Simulation summary

| formula | symmetry | theory | remark | formation energy per atom [eV atom⁻¹] |
|---|---|---|---|---|
| Cu2GeS2Se | Imm2 | HSE06 | - | -0.4 |
| ordered Mg0.5Zn0.5SiP2 | Cm | r²SCAN+rVV10 | - | -0.4 |
| CuIn3N2S2 | P-4m2 | r²SCAN+SOC | - | -0.3 |
| NaCdAs | P-6m2 | SCAN | - | -0.3 |
| SrHfNb2O8 | P-3m1 | r²SCAN | - | -3.1 |
| Cs4OBrI | I4mm | LDA | doubtful: it includes the strain energy of another functional's geometry | -1.6 |
| Ag2FeBr4 | Cmmm | LAK | doubtful: it includes the strain energy of another functional's geometry | -0.8 |
| RbAsTe2 | R3m | PBEsol | - | -0.4 |